Crystal	Space group	System	Functional	Result
Al1 C1 Ti2	P6_3/mmc, hexagonal	vacancy-assisted Cr migration, substitutional on the Al site, paired with V_Al	r2SCAN	Bader charge of Cr (in the lowest state) -0.58 e; magnetic moment of Cr (in the lowest state) 3.50 μB; relaxation volume (in the lowest state) 0.8 Å³; shortest Cr-Ti distance (in the lowest state) 2.88 Å; shortest Cr-Al distance (in the lowest state) 2.98 Å
Os	P6_3/mmc, hexagonal	Cr on a lattice site	r2SCAN	Bader charge of Cr 0.95 e; magnetic moment of Cr 1.34 μB; relaxation volume -1.8 Å³; shortest Cr-Os distance 2.65 Å
N2 Ta1 Ti1	I4_1/amd, tetragonal	Cr substitutional on Ta, ordered phase of the alloy	r2SCAN	Bader charge of Cr 1.54 e; magnetic moment of Cr 2.38 μB; relaxation volume -2.5 Å³; shortest Cr-N distance 2.06 Å
C1 Zr1	Fm-3m, cubic	vacancy-assisted Cr migration, substitutional on the Zr site, paired with V_Zr	r2SCAN	Bader charge of Cr (at the transition state) 1.18 e; magnetic moment of Cr (at the transition state) 1.96 μB; relaxation volume (at the transition state) 4.3 Å³; shortest Cr-C distance (at the transition state) 1.85 Å